First-principles data

With ωB97X-D3(BJ), we obtain for gaseous Y(SMe)3 (name: tris(methanethiolato)yttrium) a r(Y-S) (center to ligand) of 2.518 Å and an angle S-Y-S of 120 deg.